[SevenNet-l3i5 (machine-learned potential)] Pb2SnBeTe4 (space group C2/m) (remark: without LO-TO splitting): ω_max(Γ) = 477 cm^-1
[GGA-PBEsol] Sr₂CaIrS₆ (space group P2₁/c, no. 14) (remark: without LO-TO splitting): ω_max(Γ) = 430 cm^-1